Simulation summary

GFN1-xTB (tight binding) predicts that In3GaN4 [R-3m] (external pressure of 2.5 GPa) has a volume of 13.2 Å³ per atom.
AM05 predicts that MgPb4SSe4 [I4/m] (external pressure of 3 GPa) has a hole mass (harmonic mean over directions) of 0.183 m_e.
r2SCANh gives Mg2SiO4 [P-3m1] (-0.8% biaxial strain parallel to (0001)) a calculated band gap of 6.59 eV. In the lab, unstrained Mg2SiO4 (forsterite, Pnma) shows a band gap of 8.8 eV (298 K, approximate value).
TPSS gives Mg3SSe2 [Immm] a volume of 19.7 Å³ per atom.
WC predicts that Rb2PbCl4 [C2/m] has a volume of 31.5 Å³ per atom.
DFT-PBEsol gives AlGaNb2O8 [Cm] a volume of 12.1 Å³ per atom.
DFT-PBEsol gives CdGeAs2 [Amm2] a density of states within about 0.4 eV of the Fermi level of 0.277 states/eV per atom.
BEEF-vdW gives Cs2UO2Br4 [C2/m] a formation energy of -2.27 eV per atom.
r2SCAN+SOC gives RuPd3Ge2Si2 [P4mm] a density of states within about 0.2 eV of the Fermi level of 0.182 states/eV per atom, a largest spin moment on one atom of 0.587 μB and a largest orbital moment on one atom, in size of 0.019 μB.
SevenNet-l3i5 (machine-learned potential) predicts that NbMn8Co3 [P3m1] has a formation energy of 0.03 eV per atom.
DFT-PBEsol gives LiFeC2O6 [R-3] (remark: not the ground state) a shear modulus (Hill average) of 43.48 GPa, a Young's modulus (Hill average) of 108.8 GPa, an elastic constant C11 of 192.2 GPa, an elastic constant C12 of 47.71 GPa, an elastic constant C13 of 28.04 GPa and an elastic constant C33 of 100.5 GPa.
DFT-PBEsol predicts that AgCo8 [I4/mmm] has a formation energy of 0.15 eV per atom.